Compound & Symmetry & Case & Method & Electron effective mass m* [m0] \\
\hline
monoclinic Ca$_5$B$_3$O$_9$F & Cm & +2.25% shear strain between [100] and [010] & r²SCAN & 0.58 \\